First-principles data

amorphous indium gallium zinc oxide with an atomic ratio of In:Ga:Zn = 4:2:3, In atom (bonded to 5 O; 3.50 Å from the defect) at interstitial H (charge -1; as a hydroxyl; nearest metals Zn at 2.3 Å, Ga at 2.5 Å, Zn at 2.6 Å, In at 2.8 Å and Zn at 2.9 Å) by DFT (r2SCAN) (remark: such values missed their lab check, which had only other elements; a learned potential made the glass; it may ionize in a larger cell; metals trap two of the electrons, and in HSE06 such forms are almost never as stable as charge +1; includes a lasting rearrangement of the glass) -> ¹¹⁵In NMR quadrupolar coupling parameter C_Q -195 MHz, asymmetry parameter η of the electric field gradient tensor 0.64